crystal & space group & system & functional & remark & specific surface energy [J m⁻²] \\
\hline
magnesium copper sulfide (MgCuS2) & P3m1 & (11-20) face, 5.7 Å film & GGA-PBEsol & - & 0.56 \\
SrTlO2Br(001) slab & P21/m & 16.4 Å film & optPBE-vdW & doubtful: it includes the strain energy of another functional's geometry & 0.60 \\
Mg-Cu-Zn compound MgCu2Zn4 & R-3m & (0001) face, 12.4 Å film & WC & doubtful: it includes the strain energy of another functional's geometry & 1.79 \\
potassium scandium selenide (KScSe2) & R3m & (11-20) face, 13.8 Å film & mBEEF & doubtful: it includes the strain energy of another functional's geometry & 0.49 \\
Pt-Cu compound Pt3Cu & P4/mmm & (110) face, 9.7 Å film & GGA-PBEsol & - & 2.22 \\
zirconium iridium phosphide (ZrIrP) & Pnma & (100) face, 9.7 Å film & HISS & doubtful: it includes the strain energy of another functional's geometry & 2.67 \\
Sc-Rh-Al-Sn compound Sc3RhAl3Sn2 & P-62m & (10-10) face, 18.0 Å film & HSE & doubtful: it includes the strain energy of another functional's geometry & 1.11 \\
V2RhC & R3m & (11-20) surface, 8.5 Å film & BEEF-vdW & doubtful: it includes the strain energy of another functional's geometry & 2.83 \\
Sc-Co-Pd compound Sc5Co4Pd & P4/mmm & (110) face, 4.3 Å film & HSE & doubtful: it includes the strain energy of another functional's geometry & 1.76 \\
Au-Cu compound Au8Cu & I4/mmm & (001) face, 3.9 Å film & HSE & doubtful: it includes the strain energy of another functional's geometry & 1.05 \\
SnGe8C(11-20) slab & R3m & 7.9 Å film & GGA-PBEsol & - & 0.71 \\
Ca5Se4Te(001) slab & I4/m & 6.0 Å film & PET-MAD-S 1.6 (machine-learned potential) & - & 0.40 \\
gold indium antimonide (Au3InSb2) & I4/mmm & (100) face, 7.9 Å film & r2SCAN+D3(BJ) & - & 0.92 \\
Yb-Pb compound YbPb3 & Pm-3m & (111) face, 8.3 Å film & r2SCAN+SOC & doubtful: it includes the strain energy of another functional's geometry & 0.48 \\
Sr2CN2F2 & P-3m1 & (10-11) surface, 9.6 Å film & r2SCAN+SOC & - & 0.41 \\
cadmium zinc sulfide (CdZn3S4) & Cm & (010) face, 7.7 Å film & HSE & - & 0.37 \\
BaHOBr(010) slab & Pnma & 6.5 Å film & r²SCAN & - & 0.39 \\
Ag-In compound Ag2In3 & P4/mbm & (100) face, 3.7 Å film & GGA-PBEsol & - & 0.70 \\
BaMnPF(100) slab & P4/nmm & 7.9 Å film & r2SCAN+rVV10 & - & 0.92 \\
Ti-Ta-W-Mo compound TiTa2W2Mo4 & C2/m & (100) face, 19.2 Å film & HSE & doubtful: it includes the strain energy of another functional's geometry & 3.39 \\
HfZr2SiC4(11-20) slab & P3m1 & 8.6 Å film & vdW-DF2 & doubtful: it includes the strain energy of another functional's geometry & 1.29 \\
orthorhombic KCNS(010) slab & - & 16.4 Å film & LDA & doubtful: it includes the strain energy of another functional's geometry & 0.26 \\
GaAl4P2Sb3(010) slab & Cm & 8.3 Å film & r2SCAN+rVV10 & doubtful: it includes the strain energy of another functional's geometry & 0.79 \\
U-Rh-In compound U2Rh2In & P4/mbm & (100) face, 11.3 Å film & GGA-PBEsol & - & 1.79 \\
Ir4Rh & R-3m & (10-11) surface, 4.7 Å film & mBEEF & doubtful: it includes the strain energy of another functional's geometry & 2.97 \\
magnesium copper selenide (MgCu2Se2) & R-3m & (11-20) face, 11.7 Å film & PBEsol+D3 & - & 0.97 \\
tetragonal Heusler MnRh2Sb(100) slab & - & 8.2 Å film & BLYP & doubtful: it includes the strain energy of another functional's geometry & 0.79 \\
Ba-Pd-In compound BaPdIn & C2/m & (001) face, 22.8 Å film & HSE & doubtful: it includes the strain energy of another functional's geometry & 0.41 \\
AuGa & P63/mmc & (11-20) surface, 5.8 Å film & r²SCAN & - & 0.83 \\
yttrium antimonide (Y2Sb) & I4/mmm & (100) face, 8.7 Å film & SevenNet-0 (machine-learned potential) & - & 0.64 \\
Sr-Mg-Zn compound Sr4Mg3Zn2 & C2/m & (110) face, 4.3 Å film & r²SCAN & - & 0.60 \\
Ta11W & Cmmm & (010) surface, 6.9 Å film & r²SCAN & - & 2.63 \\